{"formula": "La8O8Te3Se", "sg": "P4/mmm", "case": "at 300 kelvin", "xc": "r2SCAN", "Λ_median of heat-carrying phonons [nm]": 15, "median heat-carrier speed [km/s]": 2.2, "median heat-carrier lifetime [ps]": 7.5}
{"formula": "Ca5MnSe6", "sg": "C2/m", "case": "at 300 kelvin", "xc": "r2SCAN+rVV10", "phonon frequency below which 50% of the heat is carried for a grain size of 100 nm [cm⁻¹]": 68, "phonon frequency below which 90% of the heat is carried for a grain size of 100 nm [cm⁻¹]": 159}
{"formula": "ScGa2AlO6", "sg": "C2/c", "xc": "r2SCAN", "static dielectric constant": 11.5}
{"formula": "Sb10Se3", "sg": "R-3m", "xc": "r2SCAN+rVV10", "Sb-projected ⟨ω_ph⟩ [cm⁻¹]": 102, "Se-projected ⟨ω_ph⟩ [cm⁻¹]": 105}